Calculated properties

We ran r2SCAN on HSE06 geometries on the V(C)-As(C) associate in diamond (C) (charge +1, spin 1, about D3d symmetry, nucleus: C with 3 C at 1.51 to 1.54 Å and 1 As at 2.02 Å, with the most spin, mean of 6 alike) (remark: in a test radical the isotropic part was over 25% off the all-electron value) and found that its isotropic ¹³C hyperfine coupling a is 30.6 MHz and its axial ¹³C hyperfine coupling b (A∥ = a + 2b) is 10.5 MHz.

When Cl on C's site in 3C-SiC (F-43m) (3C polytype, charge +2, spin 1/2, about Td symmetry, nucleus: C with 4 Si at 1.87 to 1.89 Å, 3.57 Å from the atom with the most spin, mean of 6 alike) is calculated with r2SCAN on HSE06 geometries (remark: the cell is far too small for this state; in a test radical the isotropic part was over 25% off the all-electron value), the isotropic ¹³C hyperfine coupling a is 17.8 MHz and the axial ¹³C hyperfine coupling b (A∥ = a + 2b) is -0.03 MHz.